First-principles data

Formula  System  Theory  Remark  Result
a free-standing (011) film of 7 cation layers cut from monoclinic (P21/c) HfO2  bare  r²SCAN+rVV10  not checked against measurements  average Bader charge per cation in cation layer 1 from the higher-E_vac surface 2.57 e; average Bader charge per cation in cation layer 2 from the higher-E_vac surface 2.64 e; average Bader charge per cation in cation layer 3 from the higher-E_vac surface 2.66 e; average Bader charge per cation in cation layer 4 from the higher-E_vac surface 2.65 e; average Bader charge per cation in cation layer 5 from the higher-E_vac surface 2.65 e; average Bader charge per cation in cation layer 6 from the higher-E_vac surface 2.64 e
m-Hf0.5Zr0.5O2 (-111) slab in vacuum (P21/c, 5 cation layers)  Hf and Zr in alternate planes, with 3 H2O taken up on each face per 44 Å² cell  r²SCAN+rVV10  not checked against measurements  avg. cation Bader charge, cation layer no. 1 from surface, avg. of both faces 2.67 e; avg. cation Bader charge, cation layer no. 2 from surface, avg. of both faces 2.67 e; avg. cation Bader charge, cation layer no. 3 from surface, avg. of both faces 2.67 e